First-principles data

Crystal & Symmetry & System & Functional & Hf Bader charge q (ground state) [e] \\
\hline
alpha-quartz SiO$_2$ & P3$_2$21 & boron–hafnium defect pair (B$_{Si}$–Hf$_{Si}$), charge -1, atom: Hf with 4 O at 1.89 to 1.95 Å, part of the defect & r²SCAN & 2.57 \\